In the lab, SiO2 (amorphous, fused silica) shows a shear modulus of 31.2 GPa (listed as c44 of the isotropic solid) and a Young's modulus of 72.4 GPa (298 K). Within r2SCAN, moganite (SiO2) (C2/c) is found to have an elastic shear modulus of 29 GPa and an E of 64 GPa.

Within r²SCAN+rVV10, YInSnTe3 (P3m1) is found to have an elastic shear modulus of 21 GPa and an E of 53 GPa.

Sm5Ir2O12 (I4_1/a) was studied in r2SCAN, where its elastic shear modulus equals 64 GPa and its E equals 171 GPa.

Within r2SCAN, Nb2B2C (R-3m) is found to have an elastic shear modulus of 196 GPa and an E of 483 GPa.

Within r2SCAN, NaCoPtO4 (P4_122) is found to have an elastic shear modulus of 52 GPa and an E of 141 GPa.

BeAl2SnP4 (I-4) was studied in r2SCAN, where its elastic shear modulus equals 53 GPa and its E equals 131 GPa.

BaNb3O6 (P-62m) was studied in r2SCAN, where its elastic shear modulus equals 55 GPa and its E equals 144 GPa.

RhCuAl3 (P3m1) was studied in r2SCAN, where its elastic shear modulus equals 83 GPa and its E equals 206 GPa.

Pt3Ge2 (Pnma) was studied in r2SCAN, where its elastic shear modulus equals 56 GPa and its E equals 153 GPa.

InGeTe (R-3m) was studied in r²SCAN+rVV10, where its elastic shear modulus equals 19 GPa and its E equals 46 GPa.

Within r2SCAN, Ge2Si2OS7 (I4_1/a) is found to have an elastic shear modulus of 11 GPa and an E of 25 GPa.

Within r2SCAN, K6AlO3 (P-1) is found to have an elastic shear modulus of 4 GPa and an E of 10 GPa.

Within r2SCAN, La3Sc2Ga3O12 (Ia-3d) is found to have an elastic shear modulus of 75 GPa and an E of 193 GPa.

K3Ba2Bi5O15 (R-3m) was studied in r²SCAN+rVV10, where its elastic shear modulus equals 80 GPa and its E equals 198 GPa.

Within r2SCAN, ZrSnO4 (Pca2_1) is found to have an elastic shear modulus of 79 GPa and an E of 207 GPa.

In4SnTe4 (I-4) was studied in r²SCAN+rVV10, where its elastic shear modulus equals 15 GPa and its E equals 38 GPa.

Within r2SCAN, CuBe2BS4 (I-42m) is found to have an elastic shear modulus of 70 GPa and an E of 173 GPa.

cubic La2O3 was studied in r2SCAN, where its elastic shear modulus equals 43 GPa and its E equals 114 GPa.

Within r²SCAN+U, Ni7O10 (P2/m) is found to have an elastic shear modulus of 76 GPa and an E of 188 GPa.

Within r²SCAN+rVV10, RhIrSe3 (P2_1/c) is found to have an elastic shear modulus of 74 GPa and an E of 191 GPa.

ordered Hg0.25Cd0.75Se (P-4m2) was studied in r²SCAN+rVV10, where its elastic shear modulus equals 14 GPa and its E equals 38 GPa.

Ca3SnTe4 (P4/mmm) was studied in r²SCAN+rVV10, where its elastic shear modulus equals 27 GPa and its E equals 67 GPa.

SiP (I4/m) was studied in r2SCAN, where its elastic shear modulus equals 36 GPa and its E equals 84 GPa.

Within r²SCAN+D4, MoPo2 (P6_3/mmc) is found to have an elastic shear modulus of 24 GPa and an E of 58 GPa.